Calculated properties

## F in a subsurface interstitial site below the Ni-terminated (100) face of Ni₂Si in the δ phase, axes b < a < c, the most weakly bound atom of an adsorbed layer of 9.6 F atoms/nm² (5 per cell), with the others left on the surface, most stable site up to 2.15 Å deep
BEEF-vdW on rescaled rev-vdW-DF2 geometries results
remark: the same calculation in rev-vdW-DF2 missed its lab check on pure metals; the layer reconstructs the surface, and other reconstructions may be lower; a whole plane shifted sideways, so it may depend on the slab's size; reference state: metastable, as a structure with another adatom moved lies lower
energy relative to the F adatom: 2.47 eV

## atomic fluorine incorporated interstitially just below the Si-terminated (110) facet of Mo₃Si, the most weakly bound atom of an adsorbed layer of 10.3 F atoms/nm² (7 per cell), with the others left on the surface, most stable site 2.15 to 4.3 Å deep
rev-vdW-DF2 results
remark: this method missed its lab check on pure metals; reference state: metastable, as a structure with another adatom moved lies lower
energy relative to the F adatom: 4.59 eV

## interstitial F atom in the subsurface layers of the Co/Si-terminated CoSi₂(110) slab, the most weakly bound atom of an adsorbed layer of 4.9 F atoms/nm² (4 per cell), with the others left on the surface, most stable site 2.15 to 4.3 Å deep
RPBE on rescaled rev-vdW-DF2 geometries results
remark: the same calculation in rev-vdW-DF2 missed its lab check on pure metals; metastable, as a structure with another adatom moved lies lower
energy relative to the F adatom: 3.38 eV

## F at a subsurface interstitial site of Si-terminated tetragonal WSi₂(112), the most weakly bound atom of an adsorbed layer of 9.7 F atoms/nm² (8 per cell), with the others left on the surface, most stable site 2.15 to 4.3 Å deep
BEEF-vdW on rescaled rev-vdW-DF2 geometries results
remark: the same calculation in rev-vdW-DF2 missed its lab check on pure metals; metastable, as a structure with a displaced host atom lies lower; reference state: metastable, as a structure with another adatom moved lies lower
energy relative to the F adatom: 5.10 eV

## subsurface interstitial F under the Al-terminated NiAl(100) surface, 1.5 F atoms/nm², most stable site 2.15 to 4.3 Å deep
RPBE on rescaled rev-vdW-DF2 geometries results
remark: the same calculation in rev-vdW-DF2 missed its lab check on pure metals
energy relative to the F adatom: 5.04 eV

## atomic fluorine incorporated interstitially just below the Sc-terminated (010) facet of ScSi, axes c < a < b, the most weakly bound atom of an adsorbed layer of 10.3 F atoms/nm² (6 per cell), with the others left on the surface, most stable site 2.15 to 4.3 Å deep
r2SCAN+rVV10 on rescaled rev-vdW-DF2 geometries results
remark: the same calculation in rev-vdW-DF2 missed its lab check on pure metals
energy relative to the F adatom: 1.07 eV

## F at a subsurface interstitial site of Mo(111), the most weakly bound atom of an adsorbed layer of 9.7 F atoms/nm² (5 per cell), with the others left on the surface, most stable site up to 2.15 Å deep
RPBE on rescaled rev-vdW-DF2 geometries results
remark: the same calculation in rev-vdW-DF2 missed its lab check on pure metals; metastable, as a structure with another adatom moved lies lower
energy relative to the F adatom: 4.88 eV

## subsurface F interstitial in Al-terminated γ-TiAl(110), indices of the four-atom cell, the most weakly bound atom of an adsorbed layer of 10.2 F atoms/nm² (7 per cell), with the others left on the surface, most stable site up to 2.15 Å deep
RPBE on rescaled rev-vdW-DF2 geometries results
remark: the same calculation in rev-vdW-DF2 missed its lab check on pure metals; metastable, as a structure with another adatom moved lies lower
energy relative to the F adatom: 2.55 eV